We ran r2SCAN on the (100) surface of TiTaSi4 (C2/m) (13.6 Å film) and found that its density of states within about 0.2 eV of the Fermi energy is 0.551 states/eV per atom.
When a (10-10) slab of H₃Li₂Na (P-3m1, No. 164) (7.9 Å thick film) is calculated with PBEsol, the height difference between the highest and lowest nuclei in the film is 7.092 angstrom and the minimum nearest-neighbour distance is 1.764 angstrom.
When the point defect V_Ge× (site 4 of 4) in Ge₄Si (P-1, No. 2) (30-atom supercell, Ge-rich conditions) is calculated with PBE (remark: doubtful), the formation enthalpy is 2.41 eV.
We ran r2SCAN on the point defect Geᵢ× in hexagonal-diamond Ge (P6₃/mmc, No. 194) (calculated in a cell of 48 atoms) (remark: doubtful) and found that its M_tot per cell is 0.318 μB and its largest on-site spin moment is 0.050 μB.
As measured, NTi (Fm-3m) has a work function of 3.74 eV. When a (110) slab of rock-salt NTi (7.5 Å thick film) is calculated with PBEsol, the work function is 3.12 eV.
When a neutral Zn vacancy in zinc-blende ZnS (F-43m) (32-atom cell, Zn-rich) is calculated with LDA (remark: doubtful: it includes the strain energy of another functional's geometry), the formation enthalpy is 4.19 eV.
When Al substituting for Si (next to 2 Co and 2 Ni) in CoNi2Si6 (Immm) (1 in 24) is calculated with PBEsol, the substitution energy is -0.24 eV.
When a (11-20) slab of HgMgO₄Zn₂ (P3m1, No. 156) (6.7 Å thick film) is calculated with PBE, the VBM depth below vacuum is 5.72 eV.
When AsBrCaSr (P4/mmm, No. 123) is calculated with PBE, the elastic stiffness coefficient c44 is 15.66 GPa, the Hill-averaged Poisson ratio is 0.243, the v_L (polycrystal) is 4.166 km/s, the polycrystalline shear wave velocity is 2.426 km/s and the θ_D from elastic constants is 257.6 K.
We ran RPBE on a (11-20) slab of AlGa₂N₃ (P3m1, No. 156) (4.8 Å thick film) and found that its VBM depth below vacuum is 5.25 eV.
When the point defect V_O× (site 1 of 2) in Ag₃O₄ (P2₁/c, No. 14) (28-atom supercell, Ag-rich conditions) is calculated with PBE (remark: doubtful: it includes the strain energy of another functional's geometry), the formation enthalpy is 0.44 eV.
We ran PBEsol on Ge₃Mg₄N₈Si (P1, No. 1) (remark: doubtful: it includes the strain energy of another functional's geometry) and found that its ΔE_f is -0.85 eV per atom.